Computed values

| Formula | Case | Method | Remark | Equilibrium defect charge state across the full band gap of In0.5Ga0.5As [e] |
|---|---|---|---|---|
| O_i in the interface region of Al2O3 on As-terminated In0.5Ga0.5As(001) | 2.9 Å into the amorphous Al2O3 from interface 1, the upper As-terminated (001) face of In0.5Ga0.5As against Al2O3, bonded to 3 Al at charge -2 | r2SCAN | one site in one model; shallow levels aren't counted; includes a wider rearrangement of the stack; the defect moves or rebonds away from this site | -2 |